[DFT (r2SCAN)] AlN (aluminium nitride) (space group P63mc), Ga_Al at the perfect basal screw dislocation, Burgers vector 1/3⟨11-20⟩, line along ⟨11-20⟩, core structure: shuffle set, in the middle of a six-membered ring, one defect per 12.4 Å of line: distance from Ga to its nearest atom (at the core, charge 0) = 1.97 Å, Löwdin charge of Ga (at the core, charge 0) = 0.86 e, distance of its best site from the core's centre (charge 0) = 1.3 Å, excess Voronoi volume of its best site in the clean core (charge 0) = 3.4 %
[DFT (r2SCAN)] SiC (space group P63mc), Ga on Si's site at the Si core of the basal 90° Shockley partial, 4H polytype, Burgers vector 1/3⟨1-100⟩, line along ⟨11-20⟩, glide plane (0001), core structure: glide set, with the single-period reconstruction, one defect per 12.3 Å of line: distance from Ga to its nearest atom (in the bulk, charge -1) = 2.00 Å, Löwdin charge of Ga (in the bulk, charge -1) = 0.53 e
[DFT (r2SCAN)] AlSb (space group F-43m), Ga on Al's site at the Al core of the 30° Shockley partial, Burgers vector 1/6⟨112⟩, line along ⟨110⟩, glide plane (111), core structure: glide set, with its core atoms paired along the line, one defect per 17.5 Å of line: distance from Ga to its nearest atom (in the bulk, charge 0) = 2.67 Å, Löwdin charge of Ga (in the bulk, charge 0) = -0.16 e, relaxation volume (in the bulk, charge 0) = -1.2 Å³
[DFT (r2SCAN)] Ti (space group P63/mmc), Ga on Ti's site at the I2 stacking fault on (0001) (remark: this method probably overstates the magnetism): distance from Ga to its nearest atom (on the site nearest the fault plane) = 2.866 Å, distance from Ga to its nearest atom (far from the fault) = 2.836 Å, relaxation volume (far from the fault) = -3.8 Å³